Calculated properties

Compound	Symmetry	Case	Theory	Result
Al₂MgO₄ spinel	-	-	r²SCAN	magnetic moment 0.00 μB per atom
Mg₂AsN₃	Cmc2₁	zinc interstitial	the study of a defect (r2SCAN, against HSE06's band edges, with one trapped carrier's self-interaction removed)	defect's formation energy in mid-gap, under the growth that favours it 3.89 eV; interstitial's formation energy in mid-gap, from its element 3.31 eV